Computed values

crystal & case & functional & remark & result \\
\hline
gas-phase reaction Y(NHtBu)3 → Y(NHtBu)2 + NHtBu & - & ωB97M(2)//PBE0-D3(BJ) & not checked against measurements & BDE_298 380.3 kJ mol⁻¹ \\
gas-phase reaction TaH2 → TaH + H & - & ωB97M(2)//PBE0-D3(BJ) & not checked against measurements; spin-orbit coupling is treated only roughly; a ground state's spin is unsure & BDE_298 302.3 kJ mol⁻¹ \\
gas-phase reaction W(tBu)F5 → WF5 + tBu & - & ωB97M(2)//PBE0-D3(BJ) & - & BDE_298 183.6 kJ mol⁻¹ \\
gas-phase reaction ScCl2Br → ScCl2 + Br & - & ωB97M(2)//PBE0-D3(BJ) & not checked against measurements & BDE_298 430.7 kJ mol⁻¹ \\
gas-phase reaction Ga(Me-amd) → Ga + Me-amd & Me-amd: N,N'-dimethylacetamidinato & PBE0-D3(BJ) & not checked against measurements & BDE_298 343.0 kJ mol⁻¹; entropy of reaction at 298 K and 1 bar 119 J/(mol K) \\
the gas-phase reaction ZrCp(NMe2)3 → ZrCp(NMe2)2 + NMe2 & - & ωB97M(2)//PBE0-D3(BJ) & not checked against measurements & BDE_298 354.0 kJ mol⁻¹ \\
gas-phase reaction Ir(CO)3(NO) → Ir(CO)2(NO) + CO & - & ωB97M-V//PBE0-D3(BJ) & not checked against measurements & BDE_298 110.9 kJ mol⁻¹; ΔG_rxn at 298 K and 1 bar 62 kJ mol⁻¹; ΔG_rxn at 500 K and 1 bar 28 kJ mol⁻¹; ΔG_rxn at 700 K and 1 bar -5 kJ mol⁻¹ \\
gas-phase reaction W(NtBu)2Cl2 → W(NtBu)2Cl + Cl & - & ωB97M(2)//PBE0-D3(BJ) & - & BDE_298 446.1 kJ mol⁻¹ \\
the gas-phase reaction SiH2(NMe3) → SiH2 + NMe3 & - & CCSD(T)//PBE0-D3(BJ) & not checked against measurements & BDE_298 139.5 kJ mol⁻¹ \\
the gas-phase reaction SEt → S + Et & - & r2SCAN-D4//PBE0-D3(BJ) & not checked against measurements & BDE_298 293.7 kJ mol⁻¹ \\
gas-phase reaction Zr(CH2Ph)(NMe2)3 → Zr(NMe2)3 + CH2Ph & - & ωB97M-V//PBE0-D3(BJ) & not checked against measurements & BDE_298 283.3 kJ mol⁻¹; ΔG_rxn at 298 K and 1 bar 227 kJ mol⁻¹; ΔG_rxn at 500 K and 1 bar 186 kJ mol⁻¹; ΔG_rxn at 700 K and 1 bar 145 kJ mol⁻¹ \\
gas-phase reaction SiH3Me → SiH2Me + H & - & CCSD(T)//PBE0-D3(BJ) & - & BDE_298 387.6 kJ mol⁻¹ \\